In (101) (I4/mmm)/CoSi (110) (P2<sub>1</sub>3), fit 4 by r²SCAN+rVV10 -> work of separation (WoS) 1.70 J/m2, d<sub>min</sub> (film–substrate) 2.64 angstrom, Φ(In) − Φ(CoSi) -1.14 eV